DFT results

Q: What does PET-MAD-S 1.6 (machine-learned potential) give for Nb4Mn in I4/m?
A: The atomic volume is 16.5 Å³ per atom.

Task: estimate the MACE-MPA-0 (machine-learned potential) result for the Au-Zn-Al compound Au$_{4}$Zn$_{2}$Al in No. 139.
Answer: bulk modulus K 111 GPa

Task: estimate the r2SCAN result for PbSnSSe in No. 160 (under 1 GPa pressure) (remark: doubtful: the cell may not be fully relaxed).
Answer: lowest Γ-point phonon frequency excluding acoustic modes (imaginary reported as negative) -26.16 cm-1

Task: estimate the WC result for the Mg-Mn-Ti compound Mg$_{2}$Mn$_{2}$Ti in No. 139 (remark: doubtful).
Answer: atomic volume 15.8 Å³ per atom

Task: estimate the r2SCAN result for SrAg$_{2}$PbGe (strontium silver lead germanide) in No. 44.
Answer: atomic volume 24.4 Å³ per atom

Task: estimate the BLYP result for Ag$_{2}$HgSiO$_{4}$ in No. 121.
Answer: atomic volume 15.7 Å³ per atom

Task: estimate the MS-PBEl result for ordered Si$_{0.625}$Ge$_{0.375}$ in No. 1 (remark: doubtful: it includes the strain energy of another functional's geometry).
Answer: ΔH$_{f}$ 0.20 eV per atom

Q: What does HSE06 give for InBiO$_{4}$ (indium bismuth oxide) in No. 13?
A: The atomic volume is 12.9 Å³ per atom.